Computed values

HSE06, on the structure from r2SCAN predicts that NaSc(CN2)2 (space group #60) has an ε∞ (HSE06) of 3.71. r2SCAN+U gives NaTiVF6 (space group P1) a maximum local moment m_max of 2.25 Bohr magnetons, a spontaneous magnetization of 0.00 T and an energy of the lowest non-ferromagnetic order relative to the ferromagnetic state of -2 meV per magnetic atom.